Formula & Case & Functional & Remark & Nuclear quadrupole coupling constant C_Q of ¹⁷O [MHz] \\
\hline
amorphous InGaZnO4 of low density (5.53 g/cm³) & O atom (bonded to 1 In, 1 Ga and 1 Zn; 3.21 Å from the defect) at interstitial H (charge +1; as a hydroxyl; nearest metals In at 2.6 Å, In at 2.6 Å, Zn at 2.8 Å, Ga at 3.0 Å and Ga at 3.0 Å) & HSE06 on r2SCAN geometries & such values missed their lab check; a learned potential made the glass & 5.13 \\